NaBaPO4 in No. 156 was studied in r²SCAN shifted to the HSE06 gap, where its energy at which direct absorption first reaches 1 per micrometre equals 7.37 eV, its calculated offset of the absorption onset above the band gap equals 0.88 eV, its energy at which direct absorption first reaches 10 per micrometre equals 8.04 eV, its direct optical absorption coefficient α at λ = 589 nm equals 0.00 per μm and its η_max of an ideal 0.5 μm thick solar cell (direct transitions only) equals 0.0 %.

Within r²SCAN+rVV10, Bi3O2Se3 in No. 139 is found to have a m_n* parallel to the (001) plane of 0.15 m0.

FeCo2AuN in No. 123 was studied in r²SCAN, where its formation enthalpy equals -0.03 eV per atom.

VPd2Au6 in No. 12 was studied in r²SCAN, where its free-carrier plasma frequency equals 3.50 eV, its Fermi velocity v_F (rms) equals 4.54 ×10⁵ m/s, its bulk resistivity × electron mean free path equals 20.3 ×10⁻¹⁶ Ω m², its plasma frequency along the direction where it is lowest equals 3.39 eV, its plasma frequency along the direction where it is highest equals 3.58 eV and its ρ_0λ along the best axis equals 19.4 ×10⁻¹⁶ Ω m².

Within r²SCAN, YCu5Al7 in No. 44 is found to have a free-carrier plasma frequency of 4.65 eV, a Fermi velocity v_F (rms) of 7.27 ×10⁵ m/s, a bulk resistivity × electron mean free path of 17.6 ×10⁻¹⁶ Ω m², a plasma frequency along the direction where it is lowest of 4.03 eV, a plasma frequency along the direction where it is highest of 5.38 eV and a ρ_0λ along the best axis of 13.7 ×10⁻¹⁶ Ω m².

Within r²SCAN, Pu3Al in Pm-3m (remark: metallic, and in good metals electrons carry most of the heat) is found to have a B/G ratio of 1.51, a P-wave velocity V_P of 2.99 km s⁻¹, a transverse wave speed c_T of 1.77 km s⁻¹, a mean acoustic wave velocity of 1.97 km s⁻¹, a characteristic Debye temperature Θ of 200 K and a glass limit of κ_lat of 0.43 W/m·K.

Within r²SCAN, Ru2PdZn9 in No. 123 (remark: metallic, and in good metals electrons carry most of the heat) is found to have a B/G ratio of 3.83, a P-wave velocity V_P of 4.65 km s⁻¹, a transverse wave speed c_T of 2.05 km s⁻¹, a mean acoustic wave velocity of 2.31 km s⁻¹, a characteristic Debye temperature Θ of 288 K and a glass limit of κ_lat of 0.86 W/m·K.

Pb2MnReO6 in No. 107 was studied in r²SCAN+U, where its Bader partial charge averaged over Pb sites equals 1.42 e, its Bader partial charge averaged over Mn sites equals 1.58 e, its Bader partial charge averaged over Re sites equals 2.79 e and its Bader partial charge averaged over O sites equals -1.20 e.

Within r²SCAN, Sc3S2 in No. 167 is found to have a free-carrier plasma frequency of 2.70 eV, a Fermi velocity v_F (rms) of 2.84 ×10⁵ m/s, a bulk resistivity × electron mean free path of 20.3 ×10⁻¹⁶ Ω m², a plasma frequency along the direction where it is lowest of 2.46 eV, a plasma frequency along the direction where it is highest of 3.14 eV and a ρ_0λ along the best axis of 15.3 ×10⁻¹⁶ Ω m².

Ti3Mo2Ga in No. 65 was studied in r²SCAN, where its CIELAB lightness equals 81, its a* equals 0.00, its b* value equals 5 and its chroma (C*_ab) equals 5.

Within r²SCAN, Sn-119 Moessbauer spectrometry of Y3RhPt2InSn2 in No. 38 is found to have a Sn isomer shift relative to CaSnO3 or SnO2 of 1.68 mm/s, a nuclear quadrupole splitting of Sn of 0.24 mm/s, a V_zz at the Sn nucleus of -2.83 ×10²¹ V/m² and a (V_xx − V_yy)/V_zz at the Sn site of 0.17.

Within r²SCAN+rVV10, Ta3SeBr4Cl3 in No. 156 is found to have a m_n* parallel to the (001) plane of 5.4 m0 and a conduction-band effective mass along c of 1.5 m0.